{"compound": "B2 CoBe", "system": "(310) face", "method": "DFT-r2SCAN", "workfunction [eV]": 4.34}
{"compound": "tetragonal O1 Sb2 Sr4", "space_group": "#139", "system": "(112) face", "method": "r2SCAN+rVV10", "remark": "perhaps lowered by a distortion", "E_surf [J/m2]": 0.49}